[LC-ωPBE-D3(BJ)/SMD//B3LYP-D4] H3O⁺-assisted HF attack on SiH3–NHSiH3 (molecular model of hydrogen-rich SiN_x or polysilazane) in water with cleavage of the Si–N bond, 3 further explicit waters, etchant at 1 mol/L, its parts already together, associative path (remark: this method missed its lab check): Gibbs free energy of the reactant complex relative to the separated reactants at 25 °C = 17.8 kJ mol⁻¹, ΔG at 25 °C from the separated reactants to the first transition state (Si–F bond formation with hydrogen transfer) = 27.9 kJ mol⁻¹, Gibbs free energy of the intermediate (adduct) relative to the separated reactants at 25 °C = -26.6 kJ mol⁻¹, free energy of the second transition state (Si–N bond breaking) relative to the isolated reactants at 25 °C = -8.0 kJ mol⁻¹, ΔG(separated reactants → product complex) at 25 °C = -46.3 kJ mol⁻¹
[binary-encounter-Bethe (BEB) theory on Hartree-Fock orbitals with an ωB97M-V threshold] gaseous Ir(SiH3), name: (silyl)iridium (remark: not checked against measurements; Hartree-Fock's electronic state may differ from DFT's): total electron-impact ionization cross section at 70 eV = 11.3 Å², total electron-impact ionization cross section at 100 eV = 10.7 Å², total electron-impact ionization cross section at 200 eV = 8.22 Å², total electron-impact ionization cross section at 500 eV = 4.74 Å², total electron-impact ionization cross section at 1000 eV = 2.85 Å²
[DFT (PBEsol)] Al substituting for Sc at the Σ3 (112)[1-10] symmetric tilt grain boundary in L12 Al3Sc, 0.61 solute atoms per nm² (remark: not checked against measurements): segregation energy from the same sort of site in bulk Al3Sc (negative if bound) at the most stable site = -1.68 eV
[rev-vdW-DF2] surface dissociation step SiHF3* + * → SiF3* + H* on Ni/Si-terminated NiSi(111): Si-H separation at the saddle point for the dissociating bond = 1.56 Å, absolute value of the transition-state imaginary frequency, frozen slab = 73 1/cm, net Bader charge of the adsorbate at the transition state = -0.09 e, ZPE correction to E_a,fwd = -0.03 eV
[r²SCAN + Boltzmann transport with a constant relaxation time] B2 ScPt (Pm-3m), r2SCAN structure (remark: this method missed its lab check on Hall coefficients for a constant mean free path; the lattice has imaginary phonons at 295 K in one or more functionals): weak-field ordinary Hall coefficient at 295 K = 0.015 ×10⁻¹⁰ m³/C
[r²SCAN+rVV10] structurally rearranged OH-functionalized amorphous Al2O3 surface following OH-to-Br ligand exchange at 1.8 nm⁻², 1.11 nm² cell (remark: a rebuilt layer, which a real surface needn't reach; one patch of a glass that a learned potential made): avg. Bader partial charge prior to modification, surface Al binding 1 added Br = 2.58 e, mean net atomic charge (Bader) after modification, surface Al with 1 added Br neighbours = 2.55 e, starting mean length of the surviving Al–O back bonds at surface Al to which 1 added Br will be bonded = 1.795 Å, mean bond distance from surface Al carrying 1 added Br to its back-bonded O neighbours, intact bonds, after modification = 1.848 Å
[rev-vdW-DF2//r²SCAN+rVV10] bare copper(111), inhibitor layer of pentanenitrile (bound by BuCN → C5H8N* + ½ H2), 1.48 nm² cell (remark: r2SCAN+rVV10 missed its lab check on layers' densities and losses; this layer may not form): incremental reaction energy per molecule from 0 to 0.7 molecules per nm² = 0.28 eV, incremental reaction energy per molecule from 0.7 to 1.3 molecules per nm² = 0.18 eV, incremental reaction energy per molecule from 1.3 to 2 molecules per nm² = -0.06 eV, incremental reaction energy per molecule from 2 to 2.7 molecules per nm² = 0.12 eV, incremental reaction energy per molecule from 2.7 to 3.4 molecules per nm² = -0.01 eV, incremental reaction energy per molecule from 3.4 to 4 molecules per nm² = 0.57 eV
[r²SCAN+rVV10] hydroxylated m-HfO2(001) with 7.6 bridging OH/nm², band of the rock of CH3 bonded to Si (the highest in wavenumber of 3 such; 3 modes per cell) at the reacting site after the step O-H* + SiMe3(NMe2) → O-SiMe3* + HNMe2, 1.1 nm² cell (remark: such values missed their lab check in r2SCAN+rVV10; the product may have lower forms): intensity-weighted average harmonic wavenumber = 852 1/cm, harmonic frequency ω of the deuterated analog (D for H) = 730 1/cm
[HSE06 ΔSCF on r²SCAN geometries] amorphous ternary oxide containing indium and zinc in a mole ratio of 1 to 5, Zn atom (neighbours O at 1.91, 1.96 and 2.00 Å; H at 1.70 Å; nearest metal Zn at 2.84 Å; 1.7 Å from the defect) at an O vacancy holding two H (charge +2; as one H on metal and a hydroxyl; the missing O was bonded to 1 In and 3 Zn; nearest metals Zn at 1.9 Å, Zn at 2.2 Å, In at 2.3 Å, Zn at 2.8 Å and Zn at 3.1 Å) (remark: not checked against measurements; a learned potential made the glass; without the cell's charged background, about 0.2 eV higher per unit of positive charge): zinc 2p core-level binding energy minus its mean value in the film without defects = 0.39 eV
[RPBE] O-doped Ir Σ5 (310)[001] symmetric tilt grain boundary (fcc), one solute atom per 0.94 nm² (remark: the same calculation in r2SCAN missed its lab check): ΔE_seg for the most stable segregation site, bulk Ir substitutional reference (negative = attractive) = -1.26 eV
[r²SCAN-D4//ωB97X-D3(BJ)] gas-phase dissociative ionization e⁻ + SiF(NMe2)3 → SiF(NMe2)2⁺ + NMe2 + 2 e⁻ (remark: not checked against measurements): thermochemical onset at 0 K = 9.92 eV
[r2SCAN meta-GGA] a-InGaZnO4 at a low density of 5.53 g/cm³, O atom (bonded to 1 In, 1 Ga and 1 Zn at 1.81 to 2.15 Å), defect-free, quenched sample 7 (remark: such values missed their lab check; a learned potential made the glass; the sign means little, as η is near 1): nuclear quadrupole coupling constant C_Q of ¹⁷O = -4.51 MHz, asymmetry η_Q of the quadrupole coupling tensor = 0.91
[LAK with a full core hole on r²SCAN geometries] amorphous InGaZnO_x (In/Ga/Zn molar ratio 2/1/1), O atom (neighbours Ga at 1.82 Å (which has 4 O), Zn at 1.88 Å (4 O), Zn at 2.01 Å (4 O), Ga at 2.22 Å (5 O); 3.53 Å from the defect) at an O vacancy (charge +2; the missing O was bonded to 2 In and 2 Zn; nearest metals Zn at 1.8 Å, Zn at 2.1 Å, In at 2.3 Å, In at 2.7 Å and Ga at 3.3 Å), 1 eV broadening, energy scale calibrated to ZnO's measured peak (remark: such values missed their lab check; a learned potential made the glass; includes a lasting rearrangement of the glass): O K-edge absorption onset at a cross section of 0.25 Mb = 532.70 eV, centre of gravity of the oxygen K-edge X-ray absorption spectrum over 528–548 eV = 538.81 eV, 1st peak energy in O K-XANES (of 2 peaks) = 535.8 eV, energy position of oxygen K-edge XANES peak 2 of 2 = 544.5 eV
[rev-vdW-DF2] Si-terminated tetragonal MoSi2(112) with an adlayer of Br atoms, 1.24 nm² cell (remark: the surface itself rearranges; may be far too high, as forms that rebuild the surface were set aside): electron work function at a surface coverage of 10.5 nm⁻² = 5.25 eV, adsorbate Bader charge, averaged over the adlayer, at 10.5 adsorbates/nm² = -0.54 e
[PBEsol on rescaled r²SCAN geometries] RhAl (Pm-3m), free-standing 1.05 nm thick (110) film, 5 atomic layers, 300 K, current along [1-10] (remark: not checked against measurements): ballistic-limit G/W = 5.27 G₀/nm, Sharvin conductance per unit area = 0.389 ×10¹⁵ S/m², ratio of ballistic conductance per cross-sectional area to that of the bulk = 0.920, σ/σ_bulk in the constant relaxation time approximation with τ = τ_bulk = 0.810
[r2SCAN meta-GGA] SiC (P63mc), 4H polytype, in compression along [2-1-10], other stresses relaxed (remark: past the first instability in r2SCAN): [0001] lateral strain at a longitudinal compressive strain of 18% = 1.0 %, [0001] lateral strain at a longitudinal compressive strain of 20% = 1.8 %, [0001] lateral strain at a longitudinal compressive strain of 21% = 2.3 %, [0001] lateral strain at a longitudinal compressive strain of 22% = 3.5 %
[harmonic transition-state theory on optB88-vdW//rev-vdW-DF2] elementary step Ta(NH3)Br5* → Ta(NH2)Br5* + H* on the N-terminated (10-11) surface of ε-phase TaN (remark: the same calculation in rev-vdW-DF2 missed its lab check on barriers): log10 k_f(200 °C) in s⁻¹ = 10.6, log10 k_f(300 °C) in s⁻¹ = 10.9, log10 k_f(400 °C) in s⁻¹ = 11.2, lg(k_rev/s⁻¹) at 300 °C, site-normalised, unit coverages = -2.2
[transition-state theory with Eckart tunneling on ωB97M-V//ωB97X-D3(BJ)] gas-phase reaction CH3C(O)OH + SiCl(OSiH3)3 → HCl + Si(OSiH3)3(OC(O)(CH3)), second reactant: a molecular model of a chloride; surface modeled: silica (remark: not checked against measurements): log10 of the bimolecular rate constant in cm³/(molecule·s) at 100 °C (high-pressure limit) = -26.5, log10 of the bimolecular rate constant in cm³/(molecule·s) at 200 °C (high-pressure limit) = -24.4, log10 of the bimolecular rate constant in cm³/(molecule·s) at 300 °C (high-pressure limit) = -23.0, log10 of the bimolecular rate constant in cm³/(molecule·s) at 400 °C (high-pressure limit) = -22.0
[RPBE on r²SCAN geometries] Sn on Cu's site in amorphous Cu50Ta50, mean over sites (remark: not checked against measurements; a learned potential made the glass; only 1 site gave a value; sites were chosen for an easy hop of the host's atom): E_bind to an adjacent Cu vacancy (> 0 for attraction) = 0.07 eV, ΔE‡ for the hop into a neighboring Cu vacancy = 0.95 eV
[r²SCAN+rVV10] otherwise H-terminated Si(001)-(2×1), reaction SiH2CH3* + H* → SiH2* + CH4(g) (elimination from an adsorbed fragment; the group's CH3 leaves with the other site's H) at neighbouring atoms of two dimers in one row (Ge-SiH2CH3 and Ge-H), 2.36 nm² cell: transition-state interatomic distance of the C–H bond made in the reaction = 1.22 Å, TS bond length of the Si–C bond that is cleaved = 2.12 Å, TS bond length of the Ge–H bond that is cleaved = 2.19 Å, lower limit of the transition-state imaginary frequency = 370 1/cm
[DFT-LDA] SnS-type GeSe monolayer, at +4% strain along the armchair axis with the other axis held, in a form with the cell's two metals shifted opposite ways, on the polar form's lattice (remark: not checked against measurements): relative energy (polar phase set to zero) = 88.45 meV per 4-atom cell
[LAK on r²SCAN geometries] amorphous ternary oxide containing gallium and zinc in a mole ratio of 1 to 1, O atom (bonded to 3 Ga; 2.76 Å from the defect) at an O vacancy holding one H (charge +1; as H on metal; the missing O was bonded to 2 Ga and 1 Zn; nearest metals Zn at 1.9 Å, Ga at 2.1 Å, Ga at 2.2 Å, Ga at 3.2 Å and Zn at 3.2 Å) (remark: such values missed their lab check; a learned potential made the glass): nuclear quadrupole coupling constant C_Q of ¹⁷O = 5.89 MHz
[PBEsol on HSE06 geometries] alpha-quartz SiO2 (P3221), Mg–vacancy complex (Mg_Si–V_O), charge -1, spin 1/2, about C1 symmetry: spin population summed over all Mg atoms = 0.09 electrons, spin population summed over all O atoms = 0.27 electrons, spin population summed over all Si atoms = 0.64 electrons
[r²SCAN+rVV10//rev-vdW-DF2] elementary step AlHCl2* + * → AlHCl* + Cl* on Co(0001) (remark: the same calculation in rev-vdW-DF2 missed its lab check; the path may not begin at the reactant's pose; the top lies below the separated reactants or products): saddle-point energy with respect to the gaseous reactant = -2.13 eV